Q: What does harmonic transition-state theory on r2SCAN+rVV10//rev-vdW-DF2 give for the reaction of adsorbed Ti(C2H5)Br3 with adsorbed H to form adsorbed TiBr3 and adsorbed C2H6 on the Al-terminated (110) facet of Al3Ti (remark: the same calculation in rev-vdW-DF2 missed its lab check on barriers; may include the slab's own magnetism; the program warned about an electronic state)?
A: The base-10 logarithm of the per-site reverse rate constant in s⁻¹ at 300 °C and unit coverages is 0.5.

Q: What does r2SCAN with HSE06 band edges give for a Bi-for-Ga substitution in ordered Ga0.125Al0.875N (Cm, monoclinic) (an ordered alloy, in the growth that favours it most, with chemical potentials relative to the elements of 0 eV for Bi and -0.27 eV for Ga) (remark: an unsure finite-size correction; not checked against measurements)?
A: The E_f(q = +2, E_F = E_VBM) is 1.12 eV.

Task: estimate the harmonic transition-state theory on rev-vdW-DF2 result for AlHF* → AlH* + F* on the Al-terminated Al3Ta(110) surface (remark: this method missed its lab check on barriers).
Answer: lg(k_fwd/s⁻¹) at 200 °C 6.9, lg(k_fwd/s⁻¹) at 300 °C 8.0, lg(k_fwd/s⁻¹) at 400 °C 8.9 and base-10 logarithm of the per-site reverse rate constant in s⁻¹ at 300 °C and unit coverages 13.1

Q: What does r2SCAN with HSE06 band edges give for Bi on Zr's site in HfZrO4 (P-1) (an ordered alloy) (remark: this method missed its lab check on levels)?
A: The E_ZPL (electron capture, initial charge +1) is 3.42 eV, the structural relaxation energy after a defect of charge +1 captures an electron is 0.96 eV, the mean phonon energy of the q → q − 1 electron-capture transition with q = +1 is 76 meV, the Huang–Rhys factor S (lower bound, electron capture, q = +1) is 12.5, the classical electron capture barrier for charge state +1 is 1.59 eV and the emission linewidth at 300 K for electron capture by the +1 charge state is 0.67 eV.

Q: What does transition-state theory on optB88-vdW//r2SCAN+rVV10 give for the reaction RuCpEt(CO)2 → Ru(C5H5)(CO)2* + Et* (RuCpEt(CO)2 = dicarbonyl(cyclopentadienyl)(ethyl)ruthenium) on bare Mo(110) (1.12 nm² cell, gas at 10 Pa) (remark: r2SCAN+rVV10 missed its lab check on sticking probabilities; with estimated vibrations)?
A: The common logarithm of the forward reaction rate coefficient (per second, from the adsorbed state) at 250 °C is 8.5.

Task: estimate the r2SCAN result for the 48 Ga atoms in amorphous gallium-zinc oxide (2:1 Ga:Zn) (defect-free, quenched sample 2) (remark: not checked against measurements; a learned potential made the glass).
Answer: SD over atoms of the Ga 1s chemical shift (initial state) 0.29 eV, lowest initial-state Ga 1s BE shift relative to the site average -0.66 eV and maximum initial-state Ga 1s binding-energy shift relative to the mean over these atoms 0.69 eV

Q: What does scalar-relativistic r2SCAN give for an isolated neutral Se–Os atom pair (lowest electronic state found, classical scattering by the repulsive part of the potential, Os striking Se at rest, by laboratory energy) (remark: not checked against measurements)?
A: The stopping cross section due to elastic nuclear collisions at 341 eV is 666 eV Å², the stopping cross section due to elastic nuclear collisions at 1023 eV is 1320 eV Å², the stopping cross section due to elastic nuclear collisions at 3409 eV is 2490 eV Å² and the stopping cross section due to elastic nuclear collisions at 10227 eV is 4160 eV Å².

Task: estimate the HSE06 + Boltzmann transport with a constant mean free path result for ZrNi4P2 (P42/mnm, tetragonal) (r2SCAN structure) (remark: the same calculation in r2SCAN missed its lab check).
Answer: n_H(295 K) from the magnitude of the mean Hall coefficient 4.56 ×10²² cm⁻³ and Hall mobility μ_H at 295 K per nanometer of mean free path 1.17 cm²/Vs

Task: estimate the HISS result for the vacancy-Si pair (V_N–Si_Ga) in GaN (gallium(III) nitride) (net spin 1 μB at charge +1 and 0 μB at charge 0) (remark: the pair isn't bound at some charges; such values missed their lab check).
Answer: vertical electron photoionization energy of the defect in charge state 0 1.79 eV and photon energy of vertical emission on hole capture at charge 0, if radiative 2.26 eV

Q: What does r2SCAN give for an In atom (bonded to 5 O; 3.81 Å from the defect) at interstitial H (charge +1; as a hydroxyl; nearest metals Zn at 2.4 Å, Zn at 2.6 Å, In at 2.7 Å, Ga at 3.0 Å and In at 3.0 Å) in amorphous InGaZnO4 quenched at 270 K/ps (remark: not checked against measurements; a learned potential made the glass; includes a lasting rearrangement of the glass; without the cell's charged background, about 0.2 eV higher per unit of positive charge; with the core hole its sign may differ)?
A: The In 1s binding energy shift without final-state effects, relative to the In average in the defect-free film is 0.32 eV and the In 1s BE shift (initial state only, same atom, defective minus pristine) is -0.04 eV.

Q: What does B3LYP-D4/C-PCM give for the fourth intermediate in the aqueous cleavage of the Ge-O bond of Ge(OH)F2-OGe(OH)3 (a cluster model of GeO2) by OH⁻ (3 further explicit waters, etchant at 1 mol/L, associative path; at this point: adduct)?
A: The Ge–O distance to the leaving group is 1.855 Å.

Task: estimate the r2SCAN with HSE06 band edges result for P on O's site in ferroelectric LiTaO3 (R3c) (remark: the host's gap is unsure; this method missed its lab check).
Answer: (3+/5+) transition level above the valence band 3.08 eV, (3+/5+) transition level below the conduction band 2.36 eV, (1−/3+) transition level above the valence band 3.94 eV and (1−/3+) transition level below the conduction band 1.49 eV